DFT results

Compound  Symmetry  Case  Functional  Remark  Result
IrAl  Pm-3m  free-standing 1.06 nm thick (110) film, 5 atomic layers, with 7.9 H atoms/nm² adsorbed in an ordered layer on the top face, 300 K, current along [001]  PBEsol on rescaled r2SCAN geometries  not checked against measurements  width-normalised ballistic conductance for a chemical potential shift of -0.2 eV 9.86 G₀/nm; width-normalised ballistic conductance for a chemical potential shift of -0.1 eV 9.07 G₀/nm; width-normalised ballistic conductance for a chemical potential shift of +0.1 eV 8.26 G₀/nm; width-normalised ballistic conductance for a chemical potential shift of +0.2 eV 7.79 G₀/nm
W  Im-3m  free-standing 1.83 nm thick (111) film, 20 atomic layers, 300 K, current along [1-21]  PBEsol + non-self-consistent spin-orbit coupling on rescaled r2SCAN geometries  not checked against measurements  ballistic conductance per unit width 8.68 G₀/nm; ballistic Landauer conductance per cross-sectional area G/A 0.369 ×10¹⁵ S/m²; ballistic conductance per unit area normalised by its bulk value 0.430; σ/σ_bulk (same constant τ) 0.199